crystal  symmetry  case  expt.  functional  formation energy from the elements [eV atom⁻¹]
La2YPd2  P4/mbm  -  -  DFT (r2SCAN)  -0.68
TlPb₂S₂F  P3m1, No. 156  -  -  rev-vdW-DF2  -0.98
Ti₃CrNiH₅  Imm2, No. 44  -  -  DFT (r2SCAN)  -0.32
Sr₂Pd₂H  P4/mmm, No. 123  -  -  DFT (PBEsol)  -0.52
K₂HgSe₂  I4/mmm, No. 139  -  -  r2SCAN+rVV10  -0.97
RbTl2BSe3  P213  -  -  r2SCAN+rVV10  -0.60
Ca₂Pb  Pnma, No. 62  -  formation enthalpy -51.5 kcal/mol (298 K)  r2SCAN+rVV10  -0.71
monazite-type LaAsO₄  -  -  formation enthalpy -1556.9 kJ/mol, or -2.6894 eV/atom (298 K)  DFT (r2SCAN)  -2.61
MgMn₂Sb₂  P3̄m1, No. 164  -  -  DFT (r2SCAN)  -0.26
BaSrSbO₄  P1, No. 1  -  -  r2SCAN+rVV10  -2.47
CuGaSeS  I2₁2₁2₁, No. 24  -  -  DFT (r2SCAN)  -0.64
Bi₂Sn₂PoTe₄  P3̄m1, No. 164  -  -  optB86b-vdW  -0.23
NbO₂(ClO₂)  P2₁, No. 4  -  -  r2SCAN+rVV10  -1.54
BiCd₂O₂(AsO₄)  Cmc2₁, No. 36  -  -  hybrid DFT (HSE06)  -1.26
Ta₂TcSbS₆  C2/m, No. 12  NSP calculation  -  optB86b-vdW  -0.95
YAuO2  R-3m  -  -  r2SCAN+rVV10  -2.46
Ba3Pb5S8  P1  -  -  r2SCAN+rVV10  -1.33
NaPS₃  Pm, No. 6  -  -  r2SCAN+rVV10  -0.60
Zr₅Bi₃Sb  P6₃/mcm, No. 193  -  -  DFT (r2SCAN)  -0.51
Mg₂Mn₃Se₃S₂  I4/mmm, No. 139  -  -  DFT (r2SCAN)  -1.19
Cs3Ge3BrCl8  Pmn21  -  -  r2SCAN+rVV10  -1.56
Na9Ca3O4  R-3m  -  -  DFT (r2SCAN)  -1.39
YZn5  P6/mmm  -  -  DFT (r2SCAN)  -0.35
LaScCo₄B₄  P4/mmm, No. 123  -  -  DFT (r2SCAN)  -0.49